DFT results

r2SCAN+rVV10 gives the ligand transfer F* + AlCl3 → Cl* + AlFCl2, which hands Cl to a top In atom (originally bonded to 6 F) on InF₃(01-12) (1.17 nm² surface cell) a Cl-In distance at the transition state (a bond that the reaction forms) of 2.36 Å, a Al-F distance at the transition state (a bond that the reaction forms) of 1.77 Å, a Al-Cl distance at the transition state (a bond that the reaction breaks) of 3.02 Å, a F-In distance at the transition state (a bond that the reaction breaks, shorter of two) of 2.23 Å, a F-In distance at the transition state (a bond that the reaction breaks, longer of two) of 2.68 Å and a lower bound on the transition state's imaginary frequency of 66 cm-1.